When PtNiTe2 (space group No. 160) (ε_biax = +1.5% in the (0001) plane) is calculated with DFT-LDA, the density of electronic states g(E) within roughly 0.2 eV on either side of the Fermi level is 0.556 states/eV per atom, the Fermi velocity averaged over the Fermi surface is 6.401 10⁵ m/s, the strain energy Es is 4.569 meV atom⁻¹ and the average in-plane stress (tensile positive) is 2.370 GPa.

When ordered Cd0.1Zn0.9 (space group No. 38) (10 GPa) is calculated with optB86b-vdW, the density of electronic states g(E) within roughly 0.2 eV on either side of the Fermi level is 0.223 states/eV per atom.

When a sheet of MoS2 is calculated with AM05, the ionization potential is 5.87 eV.

We ran GGA-PBEsol on Ga2AlPAs2 (space group I-4m2) (-3.6% biaxial strain in the (100) plane, other dimensions held) and found that its lowest q = 0 optical phonon frequency ν_opt (minus sign if imaginary) is 69.62 cm⁻¹.